transition-state theory on r2SCAN+rVV10 gives bis(ethylcyclopentadienyl)ruthenium adsorbed on a full inhibitor layer of butanal (bound by butanal → C4H7O* + ½ H2; 4.0 per nm²), less one molecule per cell, on clean W(110) surface (surface cell area 1.48 nm²) (remark: not checked against measurements; with estimated vibrations) an Arrhenius parameter Ea of molecular desorption at 250 °C of 0.87 eV, a log10(A_des / s⁻¹) for molecular desorption at 250 °C of 18.2, a decadic logarithm of the molecular desorption rate constant in s⁻¹ at 150 °C of 7.9, a decadic logarithm of the molecular desorption rate constant in s⁻¹ at 250 °C of 9.9 and a decadic logarithm of the molecular desorption rate constant in s⁻¹ at 350 °C of 11.2.
r2SCAN + one-dimensional multiphonon theory with HSE06 coupling gives interstitial C in beta-Si3N4 (space group P63/m) (net spin 1 μB at charge -3 and 0 μB at charge -4, in a metastable form at charge -3) (remark: one charge is never the lowest (negative U); the same atoms are lower as another defect; an unsure charge correction; the repulsion is overstated; such values missed their lab check badly, and real capture can be far faster) an electron-capture cross section of the -3 charge state at 300 K, direct multiphonon process of 4.2e-23 cm².
HSE06 predicts that B on Si's site next to N on O's site in alpha-quartz SiO2 (space group P3221) (charge -1, spin 1/2, about C1 symmetry, nucleus: O with 1 B at 1.47 Å and 1 Si at 1.58 Å, 2.42 Å from the atom with the most spin) has an isotropic hyperfine interaction with the oxygen-17 nucleus of -22.8 MHz, a ¹⁷O anisotropic HFCC A_aniso (A∥ = A_iso + 2A_aniso) of -6.04 MHz, an eQV_zz/h at the ¹⁷O nucleus of -6.13 MHz, a quadrupole asymmetry parameter of 0.13, a spin-up minus spin-down electron count in the atom's Voronoi cell of 0.034 electrons and an integrated s spin density inside the atomic PAW sphere of 0.003 electrons.
HSE06-D3//r2SCAN+rVV10 predicts that Zr(NMe2)4 adsorbed on amorphous InGaZnO4 with 6.9 OH per nm² (coverage 0.86 per nm², reacted: ZrC8H25N4 (with H from the surface, on Ga and O)) (remark: not checked against measurements; one small patch, and a learned potential made the glass; the surface is metastable, as it has a lower form; other products may be lower) has a reaction energy for chemisorption from the gas, with reaction at the surface (negative = exothermic) of -3.63 eV.
RPBE//rev-vdW-DF2 gives the decomposition of chemisorbed or physisorbed CH3NH to surface-bound CH3N and H on Al/Rh-terminated RhAl(110) (remark: not checked against measurements) a reaction energy with each species adsorbed separately of -0.15 eV.
PBE0-D3(BJ)//ωB97X-D3(BJ) gives the gas-phase ion-pair formation e⁻ + MnOCl2 → MnCl2⁺ + O⁻ + e⁻ (remark: not checked against measurements) a 0 K thermochemical limit for the reaction of 11.52 eV.
HSE06 predicts that Ge on Al's site next to interstitial H in α-Al2O3 (space group R-3c) (charge +1, spin 1/2, about C1 symmetry, nucleus: O with 3 Al at 1.84 to 1.96 Å and 1 Ge at 1.94 Å, 1.94 Å from the atom with the most spin) (remark: this charge is never the stable one) has a site-projected net spin of p character (PAW sphere) of 0.097 electrons.
r2SCAN on r2SCAN+rVV10 geometries predicts that a substrate-free HfO2 film with a thickness of 8 cation layers, cut parallel to the (011) plane of the polar Pca21 crystal (polar axis ∥ c, 1×2 cell (74 Å²), OH⁻ adsorption on the (+) face and H⁺ adsorption on the (−) face, 1 each per cell) (remark: not checked against measurements; includes the effect of the field from its faces' net charge) has a surface excess energy per unit area relative to the parent crystal and gaseous H2O at 0 K, averaged over both sides of 1.538 J/m² and an excess energy over the bulk monoclinic (P21/c) polymorph and free H2O molecules at 0 K of 507.3 meV per cation.
PBEsol ΔSCF on r2SCAN+rVV10 geometries predicts that an O atom (in C3H7O; bonded to C, and to 3 Ru of the surface) of reacted acetone (turned into C3H7O (with H from the slab, on Ru)) on H-covered Ru(0001) (θ = 1 ML, fcc sites) (surface concentration Γ = 0.99 nm⁻²) (remark: not checked against measurements; other products may be lower) has a core-level O 1s binding-energy shift (relative to O bonded to C in gaseous acetone, after adding the adsorbate-free surface's work function) of -1.40 eV.
B2GP-PLYP-D3(BJ)//ωB97X-D3(BJ) gives the gas-phase dissociative electron attachment e⁻ + AlMe2(SMe) → AlMe(SMe)⁻ + CH3 (remark: not checked against measurements) a 0 K thermochemical limit for the reaction of 2.08 eV.
rev-vdW-DF2 predicts that the elementary step CHNH2* → CNH2* + H* on the Si-terminated (210) surface of TiSi (cell with b < c < a) (remark: not checked against measurements) has a reaction energy with each species adsorbed separately of 0.39 eV.
transition-state theory on ωB97M-V//r2SCAN+rVV10 gives the reaction N-H* + Mo(MeCp)(CO)2(NO) → N-Mo(CO)2(NO)* + MeCpH (Mo(MeCp)(CO)2(NO) = dicarbonyl(methylcyclopentadienyl)(nitrosyl)molybdenum) on AlN(0001), with NH2 on three in four of the top Al atoms and NH3 on the rest (1.00 nm² cell, gas at 10 Pa) (remark: r2SCAN+rVV10 missed its lab check on sticking probabilities; a higher saddle may lie on the way; the polar slab has an unscreened field; with estimated vibrations) a log10 of the net rate per site in s⁻¹ at 150 °C, ignoring competing reactions of -31.7, a log10 of the net rate per site in s⁻¹ at 250 °C, ignoring competing reactions of -25.9, a log10 of the net rate per site in s⁻¹ at 350 °C, ignoring competing reactions of -21.9 and a log10 of the net rate per site in s⁻¹ at 450 °C, ignoring competing reactions of -19.0.
DD-PBE0 on HSE06 geometries gives the point defect Ti_Si in diamond cubic silicon (space group Fd-3m, no. 227) (charge -1, spin 1/2, about D2d symmetry, nucleus: Si with 4 Si at 2.35 to 2.36 Å, 5.95 Å from the atom with the most spin, mean of 4 alike) (remark: sensitive to the k-mesh) a spin-up minus spin-down electron count in the atom's Voronoi cell of 0.000 electrons.
scalar-relativistic r2SCAN predicts that an isolated pair of neutral Li and Tc atoms (lowest electronic state found) has an energy of the next electron configuration found above the lowest at 0.1 Å separation of 0.17 eV, an energy of the next electron configuration found above the lowest at 0.125 Å separation of 0.16 eV, an energy of the next electron configuration found above the lowest at 0.15 Å separation of 0.11 eV, an energy of the next electron configuration found above the lowest at 0.2 Å separation of 0.47 eV, an energy of the next electron configuration found above the lowest at 0.25 Å separation of 0.83 eV and an energy of the next electron configuration found above the lowest at 0.3 Å separation of 0.14 eV.
r2SCAN+rVV10 gives wurtzite AlN with Gd on 25% of the cation sites (stress-free, one quasi-random Al36Gd12N48 cell, uniform polarization reversal through the layered hexagonal structure) (remark: 4f levels left out) a volume per cation at the transition state of 23.56 Å³, a c/a ratio at the transition state of 1.314 and a calculated bandgap energy (at the transition state) of 1.70 eV.
r2SCAN predicts that an O atom (neighbours Ga at 1.82 Å (which has 3 O), Zn at 1.92 Å (4 O), In at 2.14 Å (6 O); 2.72 Å from the defect) at an O vacancy (charge +1; the missing O was bonded to 1 Ga and 3 Zn; nearest metals Ga at 1.6 Å, Zn at 2.0 Å, Zn at 2.1 Å, Zn at 2.3 Å and Zn at 3.3 Å) in non-crystalline In–Ga–Zn oxide with [In]:[Ga]:[Zn] = 1:1:2 (remark: not checked against measurements; a learned potential made the glass; this form is never the stable one in HSE06) has a ¹⁷O isotropic hfcc of -39.4 MHz, a principal value of A(¹⁷O) with the smallest magnitude of -27.1 MHz, a ¹⁷O hyperfine tensor eigenvalue of second-largest magnitude of -27.6 MHz and a largest-magnitude principal value of the ¹⁷O hyperfine tensor of -63.5 MHz.
ωB97X-D3(BJ) predicts that gaseous AlH2I (name: dihydridoiodoaluminium) has a vibrational wavenumber in the harmonic approximation (mode 1 out of 6, lowest first) of 374 cm⁻¹, a vibrational wavenumber in the harmonic approximation (mode 2 out of 6, lowest first) of 478 cm⁻¹, a vibrational wavenumber in the harmonic approximation (mode 3 out of 6, lowest first) of 591 cm⁻¹, a vibrational wavenumber in the harmonic approximation (mode 4 out of 6, lowest first) of 781 cm⁻¹, a vibrational wavenumber in the harmonic approximation (mode 5 out of 6, lowest first) of 1980 cm⁻¹ and a vibrational wavenumber in the harmonic approximation (mode 6 out of 6, lowest first) of 1994 cm⁻¹.
r2SCAN-D4/SMD//B3LYP-D4 gives the wet chemical oxidation of the Ge-Si bond in SiGe (cluster model GeH(GeH3)2-SiH3) by HO2⁻ in water (3 extra explicit H2O, [etchant] = 1 M, multistep oxidation pathway) (remark: this method missed its lab check; ωB97M-V's barriers for Ge and SiGe are far above those from measured etch rates) a ΔG‡ at 25 °C (maximum rise in G from the reactants or any prior minimum) of 34.4 kJ/mol and a log10 of the reaction rate per bond in 1/s from the Eyring equation at 25 °C with 1 M etchant of 6.8.
r2SCAN predicts that cobalt at a Σ = 19 (331)[1-10] symmetrical tilt boundary in an fcc copper bicrystal (solute coverage of one atom per 1.11 nm²) (remark: this method missed its lab check) has a segregation energy at the preferred site with respect to the substitutional position in bulk Cu (negative = exothermic) of 0.00 eV.
B2GP-PLYP-D3(BJ)//ωB97X-D3(BJ) predicts that the gas-phase ion-pair formation e⁻ + Mg(OAc)2 → Mg(OAc)⁺ + OAc⁻ + e⁻ (remark: not checked against measurements) has a 0 K thermochemical limit for the reaction of 9.13 eV.
PBE0-D3(BJ)//ωB97X-D3(BJ) predicts that the ionizing electron–SiF3(OH) collision in the gas phase that yields the SiF3 cation, a neutral OH fragment and 2 free electrons (remark: not checked against measurements) has a 0 K thermochemical limit for the reaction of 14.94 eV.
RPBE on rescaled r2SCAN geometries gives a self-supporting film (orientation (111), thickness 1.12 nm) of RuAl (ruthenium aluminide) (space group Pm-3m, no. 221) (13 atomic layers, Al-terminated on both sides, T = 300 K, transport along [1-21]) (remark: not checked against measurements) a ballistic electrical conductance per unit width with a rigid -0.2 eV shift of the Fermi level of 12.3 G₀/nm, a ballistic electrical conductance per unit width with a rigid -0.1 eV shift of the Fermi level of 11.1 G₀/nm, a ballistic electrical conductance per unit width with a rigid +0.1 eV shift of the Fermi level of 8.75 G₀/nm and a ballistic electrical conductance per unit width with a rigid +0.2 eV shift of the Fermi level of 7.42 G₀/nm.
rev-vdW-DF2 predicts that the reaction Mo(NO)* → Mo* + NO* on Mo(111) (remark: this method puts whole depositions too far uphill) has a reaction energy with each species adsorbed separately of -0.21 eV.
r2SCAN gives charge-compensated Ba-doped tetragonal ZrO2 (P42/nmc) with Ba on 3.12% of cation sites and vacancies on 1.56% of O sites (epitaxial constraint: polar phase (001), biaxial strain +1%, orientation of lowest energy for this phase, 1 SQS, Zr31BaO63) (remark: the same calculation in r2SCAN+rVV10 missed its lab check; the tetragonal cell is distorted, and is tetragonal only on average; linear only in small fields) a tr(ε^S)/3 (static, relative) of 38.5, a clamped out-of-plane static dielectric constant with the c axis lying in the film plane of 41.8, a smallest principal value of εr^S (static) of 19.6, an intermediate principal value of the clamped static dielectric tensor of 40.6 and a maximum principal value of the clamped static dielectric tensor (constant strain) of 55.4.